Ru4RhPt (space group P-6m2, hexagonal)
functional: optPBE-vdW
average volume per atom: 14.3 Å³/atom

Au2CuSb2Sn (space group R3m, rhombohedral)
functional: DFT-PBEsol
average volume per atom: 22.7 Å³/atom

K2HgSe (space group Fm-3m, cubic)
functional: hybrid DFT (HSE06)
average volume per atom: 32.4 Å³/atom

MgHgTe2 (space group P3m1)
functional: SG4
average volume per atom: 33.9 Å³/atom

CsHO (space group Cmc21, orthorhombic), (001)-plane biaxial strain: +3%
functional: DFT-PBEsol
average volume per atom: 18.0 Å³/atom

In4BiSb2Se (space group I-42m, tetragonal), (100)-plane biaxial strain: +2%
functional: DFT (LDA)
average volume per atom: 34.6 Å³/atom

YInS3 (space group Pnma, orthorhombic)
functional: DFT-PBEsol
average volume per atom: 21.4 Å³/atom

LuTlSSe (space group P-6m2, hexagonal)
functional: MS-PBEl
average volume per atom: 26.8 Å³/atom